1. TiNi₁₅Sn₄ [P4/mmm], 119Sn Mössbauer spectroscopy: r²SCAN average Mössbauer isomer shift (IS) referenced to CaSnO₃ or SnO₂ 1.40 mm/s
2. Ti3Pt4Si4 [Immm]: r²SCAN shear modulus G 81.1 GPa, Young's modulus of elasticity 213 GPa, negative ratio of transverse to axial strain 0.32, volumetric mass density 10.3 g/cm^3, modulus of hydrostatic compression 193 GPa, Ranganathan–Ostoja-Starzewski anisotropy index 0.11
3. Tl₂Te₃ [C2/c]: r2SCAN+rVV10 number of 6s electrons per thallium atom in filled states 1.9, occupied Tl 6s band centre relative to the VBM -4.99 eV, number of 6p electrons per thallium atom in filled states 1.1, number of 5s electrons per tellurium atom in filled states 1.8, occupied Te 5s band centre relative to the VBM -10.75 eV, number of 5p electrons per tellurium atom in filled states 4.1
4. Y₆Co₂Au [Immm]: r²SCAN density of states at the Fermi level 0.89 per eV per atom